Calculated properties

SrPbHgCl6 (P-31c, trigonal)
functional: r2SCAN+rVV10
electric field gradient (EFG) Vzz at strontium nuclei: 1.89 ×10²¹ V/m²
Sr quadrupolar asymmetry parameter ηQ: 0.00
absolute value of the nuclear quadrupole coupling constant of strontium: 13.9 MHz
Sr NQR frequency ν_NQR (highest line): 2.32 MHz
electric field gradient (EFG) Vzz at lead nuclei: 3.04 ×10²¹ V/m²
Pb quadrupolar asymmetry parameter ηQ: 0.00